- BaCaIr2O8 in C2: optPBE-vdW magnetic moment per atom 0.17 μ_B/atom
- VMoNi12In2 in I4/mmm: DFT-r2SCAN formation energy -0.11 eV per atom
- Y6In2C in Fm-3m, (111) surface, 5.6 Å film: optB88-vdW (remark: doubtful: it includes the strain energy of another functional's geometry) surface energy γ 1.10 J m⁻²
- Mo2Ru5Cu in Amm2: DFT-PBEsol V/N 13.6 Å³/atom
- Pt4PdNi5 in P4/mmm: DFT-r2SCAN magnetic moment per atom 0.64 μ_B/atom
- Ag2Al3 in R-3m, neutral point defect Va_Ag, 35-atom host supercell, Al-rich regime: OFR2 (remark: doubtful: it includes the strain energy of another functional's geometry) energy of formation 0.59 eV
- IrCo2Al(110) surface in P4/mmm, 7.4 Å thick film: DFT-HSE06 magnetic moment per atom 1.08 μ_B/atom
- Ag2Cu3In(010) surface in Cm, 4.6 Å thick film: DFT-r2SCAN vacuum work function 4.32 eV
- Mg3ZrTa2Zn3Sn3 in P-1: DFT-PBEsol ρ 8.184 g cm⁻³, avg. NN distance r_NN 2.871 Å, length of lattice vector a 5.851 Å, lattice parameter b 5.885 Å, c-axis lattice parameter 7.252 Å, average distance d_avg from Zr to the 12 nearest atoms 2.985 Å
- ScGe (scandium monogermanide) in Pnma, point defect Pb_Ge, 25% Pb-doped: DFT-r2SCAN length of lattice vector a 7.685 Å, lattice parameter b 3.847 Å, c-axis lattice parameter 5.573 Å, average nearest-neighbor distance at the 9-coordinate dopant site 2.975 Å, relative change in volume per atom 8.159 %
- Cr4CoIr3C2 in Cm: SevenNet-l3i5 (machine-learned potential) Hill shear modulus 110.3 GPa, Young's modulus (Voigt–Reuss–Hill average) 291.9 GPa, highest phonon frequency at q = 0 for the cell used in the calculation 761.7 cm⁻¹, enthalpy of mixing ΔH_mix from the R-3m end members Cr2Ir2C and Cr2Co2C -5.989 meV per atom, isotropic Poisson ratio (VRH) 0.323, polycrystalline P-wave velocity 5.743 km/s
- AlGeTe3 in P-31m, atomically thin sheet, 2-layer-thick film: r2SCAN-L EA 3.97 eV
- LaYSbO2(100) surface in I4mm, 3.9 Å thick film: DFT-HSE06 calculated energy gap 0.00 eV
- Ge5S2SeTe2(010) surface in Cm, 4.0 Å thick film: DFT-PBEsol EA 4.17 eV
- Sr2Y2Au2SeS5 in Pm: PET-OMAD-S (machine-learned potential) Hill shear modulus 28.55 GPa, Young's modulus (Voigt–Reuss–Hill average) 72.99 GPa, highest phonon frequency at q = 0 for the cell used in the calculation 277.3 cm⁻¹, enthalpy of mixing ΔH_mix from the P21/m end members SrYAuSe3 and SrYAuS3 17.69 meV per atom, isotropic Poisson ratio (VRH) 0.279, polycrystalline P-wave velocity 3.981 km/s
- YAlCO(11-20) surface in R-3m, 8.6 Å thick film: HSEsol IP 3.62 eV
- Ga3Al4P7 in R3, neutral point defect Al_i, vs. pure elements, 28 atoms/cell: PBEsol+D3(BJ) (remark: doubtful: it includes the strain energy of another functional's geometry) energy of formation 3.33 eV
- SrCu2O4 in I4_1/a: DD-RSH-CAM calculated widest gap in the density of states around E_F 3.182 eV, calculated energy gap between occupied and unoccupied states 3.182 eV
- HfCuGa in P-62m: WC electronic DOS in a window of about ±0.4 eV centered on the Fermi energy 0.354 states/eV per atom
- PdIn in Pm-3m, point defect Lu_In, site fraction 1/16: BEEF-vdW (remark: doubtful: it includes the strain energy of another functional's geometry) substitution energy E_sub -1.30 eV
- Al4NP3 in Amm2, neutral point defect Va_N, periodic cell with 32 atoms: DFT-PBEsol calculated energy gap between occupied and unoccupied states 0.000 eV
- La3AgO6 in P2/m: HSE12 strong optical absorption onset E_onset at 10 μm⁻¹ 3.530 eV, reflectance at 589 nm 14.99 %, refractive index at 589 nm 2.263, extinction coefficient at 589 nm 0.000, refractive index at 193 nm 1.928, extinction coefficient at 193 nm 0.262
- LiNbO2 in P63/mmc, Mn substituting for Li, 1 in 8: PBEsol+DMFT maximum PM-phase persistent d-shell moment 4.789 μB, max. d-shell μ_inst 4.811 μB
- Hf4VGa3(101) surface in I4/mcm, 11.6 Å thick film: DFT-PBEsol vacuum work function 3.83 eV
- MgZn3Bi2Sb2N8 in P1: DFT (LDA) (remark: doubtful: it includes the strain energy of another functional's geometry) formation energy -0.10 eV per atom
- Ba3Y2O6(101) surface in I4/mmm, 12.8 Å thick film: DFT-PBEsol IP 4.09 eV
- Cs2NbSeCl5 in I4mm, point defect Te_Se, site fraction 1/4: MS0 (remark: doubtful: it includes the strain energy of another functional's geometry) substitution energy E_sub 0.95 eV
- HfS2Br2, point defect Te_S (site 2 of 2) in a sheet, site fraction 1/12: DFT (LDA) calculated widest gap in the density of states around E_F 1.449 eV, calculated energy gap between occupied and unoccupied states 1.449 eV
- Sr4SiGeF16 in C2/m: DFT-HSE06 V/N 14.7 Å³/atom
- MgSc6HfO12 in C2, neutral point defect Va_O (site 1 of 6), vs. pure elements, 40 atoms/cell: r2SCAN+D3(BJ)-ATM energy of formation 6.87 eV
- ScSe5 in Cmcm, atomically thin sheet, 1L: r2SCAN+rVV10+SOC (remark: doubtful) vacuum work function 5.73 eV
- ZrPdIn2(110) surface in Cmcm, 8.1 Å thick film: DFT-PBEsol vacuum work function 3.52 eV